DFT results

Within r2SCAN+U, Ba3MnSb2O9 in C2/c is found to have an electrons per atom (filled shells, Ba 5p) of 5.9, a band centre from the valence band top (filled shells, Ba 5p) of -11.99 eV, an electrons per atom (filled shells, Mn 3d) of 5.1, a band centre from the valence band top (filled shells, Mn 3d) of -2.22 eV, an electrons per atom (filled shells, Sb 5s) of 0.7 and a band centre from the valence band top (filled shells, Sb 5s) of -8.87 eV.